[r2SCAN+SOC] Ta3Mo5 [I4mm], (100) surface, 6.7 Å film: density of states within about 0.2 eV of the Fermi energy = 0.947 states/eV per atom
[HISS] Sc4FeTe [C2/c], (001) surface, 10.1 Å film: density of states within about 0.2 eV of the Fermi energy = 0.617 states/eV per atom
[N12] CaAg3In [I4mm], (100) face, 6.2 Å thin film: density of states within about 0.2 eV of the Fermi energy = 0.594 states/eV per atom
[DFT-PBEsol] Zr3PdAu2Zn3 [P-62m], (10-10) face, 6.4 Å thin film: density of states within about 0.2 eV of the Fermi energy = 1.003 states/eV per atom